Crystal & System & Method & Remark & Result \\
\hline
tetragonal P42/nmc ZrO2 with In substituting 6.25% of the cation sites and charge-compensating vacancies on 1.56% of the O sites & epitaxially strained to the (111) plane of the polar phase at 0% biaxial strain, in its own lowest-energy orientation, single Zr30In2O63 SQS & GGA-PBEsol & not checked against measurements & theoretical band gap (counting any defect levels) 3.60 eV \\
an isolated pair of neutral Co and Se atoms & lowest electronic state found, classical scattering by the repulsive part of the potential, by centre-of-mass energy & scalar-relativistic ωB97M-V & not checked against measurements & σm at 100 eV 3.63 Å²; σm at 300 eV 2.32 Å²; σm at 1000 eV 1.26 Å²; σm at 3000 eV 0.633 Å² \\
amorphous In2O3 & In atom (with a share of the trapped electrons; neighbours O at 2.11, 2.11, 2.17 and 2.22 Å; nearest metal In at 3.11 Å; 1.99 Å from the defect) at an O vacancy (charge 0; the missing O was bonded to 4 In; nearest metals In at 2.0 Å, In at 2.0 Å, In at 2.4 Å, In at 2.7 Å and In at 4.0 Å) & r²SCAN & a learned potential made the glass; it may ionize in a larger cell & change in s-orbital occupation in the atomic sphere relative to the same atom in the defect-free structure 0.08 \\
monoclinic hafnium oxide & Mo_Hf, spin-polarized, total moment 2 μB at charge state -2 and 1 μB at charge state -3 & HISS & one charge is never the lowest (negative U); one charge would lose its carrier to a band; this method missed its lab check & charge-state transition level (2-/3-) referenced to the VBM 6.63 eV; charge-state transition level (2-/3-) under the CBM -0.05 eV \\
one K atom on free-standing monolayer 1H-WS2 with two neighbouring empty S columns & - & HSE06+rVV10 on r2SCAN+rVV10 geometries & not checked against measurements & activation energy for penetration of the sheet from the site where it lands 5.41 eV \\
Ir(EtCp)(cod) adsorbed on Ir(111) & cod: 1,5-cyclooctadiene & optB88-vdW//rev-vdW-DF2 & the same calculation in rev-vdW-DF2 missed its lab check & energy of adsorption (negative = exothermic) -1.46 eV; formation energy relative to Ir(s), CH4(g) and H2(g) 13.91 eV \\
isolated system of one neutral potassium atom and one neutral selenium atom & CM-frame energies, classical scattering off the repulsive wall of the lowest electronic state found & scalar-relativistic PBE0 & not checked against measurements & σm at 100 eV 4.02 Å²; σm at 300 eV 2.36 Å²; σm at 1000 eV 1.14 Å²; σm at 3000 eV 0.554 Å² \\
amorphous SiN:H containing 20 at.% hydrogen (modeled as Si44N62H26) & reaction Si-N + HBr → Si-Br + H-N of one molecule with one Si-N bond, at one 1.79 Å bond picked for a low transition state, with the attacked Si bonded to 1 H and 3 N, and the leaving N to 1 H and 2 Si at angles of 119° and 126° to the bond & PBE0-D3(BJ) on r2SCAN+rVV10 geometries & the glass is a bond-switching model; the molecule falls apart with no barrier; the attacked bond doesn't fully break & theoretical Γ-point electronic gap of the cell in the reaction's final state 5.81 eV \\
bare RuAl (110) substrate & surface Ru atom (bonded to 6 Al and 4 Ru, and to Si and Br of the adsorbate; 0.2 Å above the adsorbate-free surface's top heavy atom) beside reacted SiBr4 (split into BrSi (on Ru), 2 × Br (on Al and Ru) and Br (on Ru)), adsorbate coverage of 1.00 per nm² & r2SCAN ΔSCF on r2SCAN+rVV10 geometries & its lab check passed, but had no case like this; its calibration, in a metal, may not carry over; other products may be lower & binding energy Eb of the ruthenium 3d5/2 level with respect to the Fermi energy after calibration to one experimental line 279.07 eV \\
gas-phase electron-impact dissociative ionization PH(OH) + e⁻ → OH⁺ + PH + 2e⁻ & - & ωB97M-V//ωB97X-D3(BJ) & not checked against measurements & thermochemical onset at 0 K 16.84 eV \\
gas-phase dissociative electron attachment e⁻ + ZnPh2 → ZnPh + Ph⁻ & - & PBE0-D3(BJ)//ωB97X-D3(BJ) & not checked against measurements & thermochemical onset at 0 K 2.50 eV \\
reaction Ru(chd)(CO)3* + O* → Ru(CO)3* + cyclo[CH(O)CH2CH2CHCHCH]* on Ru(0001) precovered with 7.5 O per nm² & 1.59 nm² cell, chd: 1,3-cyclohexadiene & r2SCAN+rVV10//rev-vdW-DF2 & the same calculation in rev-vdW-DF2 missed its lab check on clean surfaces' barriers; the barrier may be too high, as the path starts above the reactants' lowest state; only an estimate, as no saddle converged & E_act vs. separately adsorbed reactants 3.71 eV \\
bare tungsten(110) & reaction SiH3(NiPr2) → SiH2(NiPr2)* + H* (SiH3(NiPr2) = (diisopropylamino)silane) at a full inhibitor layer of butanethiol (bound by BuSH → C4H9* + S* + ½ H2; 2.7 per nm²), less one molecule per cell,, lateral cell area: 1.48 nm² & r2SCAN+rVV10 & not checked against measurements; from a constrained structure, not a true saddle & transition-state energy relative to the separated reactants -3.04 eV; activation barrier relative to the adsorbed state 0.12 eV \\
first transition state in the aqueous cleavage of the Si-O bond of Si(CH3)2-O in the ring Si(CH3)2O(SiH2O)2 (a cluster model of a low-k organosilicate) by F⁻ & 3 further explicit waters, etchant at 1 mol/L, associative path; at this point: Si-F forms & ωB97M-V/SMD//B3LYP-D4 & - & WBI of the Si–O bond to the leaving group 0.69; IAO net charge q(Si) of the central atom 1.68 e; IAO partial charge of the leaving oxygen atom -1.00 e; Si-F Wiberg bond order (forming bond) 0.23 \\
gas-phase DEA pathway from SnCl(NH2)2 to the fragment anion NH2⁻ and its neutral counterpart SnCl(NH2) & - & PBE0-D3(BJ)//ωB97X-D3(BJ) & not checked against measurements & thermochemical onset at 0 K 0.67 eV \\
(0001) surface of LaF3 & reaction La* + 3 F* + Al(CH3)3(g) → La vacancy + LaF2(CH3)(g) + AlF(CH3)2(g) at a top La atom (originally bonded to 9 F), lateral cell area of 1.33 nm² & RPBE//r2SCAN+rVV10 & r2SCAN+rVV10 missed its lab check on which materials etch & overall reaction energy per removed atom 3.78 eV \\